[rev-vdW-DF2] Ir(C2H4)2(acac) adsorbed on Ir(111) precovered with 5.0 C2H5 per nm², 1.61 nm² cell, acac: acetylacetonate: max. Ir-C bond length (adsorbate) = 2.12 Å, longest C–C bond in the adsorbed species = 1.50 Å, max. Ir-O bond length (adsorbate) = 2.05 Å, d(C–O) in the adsorbate = 1.29 Å